First-principles data

monoclinic Y2SiO5(11-1)/tetragonal CdAs2(100) junction
functional: r2SCAN+rVV10
ideal work of separation: 0.73 J/m2
shortest distance across the interface: 2.20 Å
interface dipole: -1.17 eV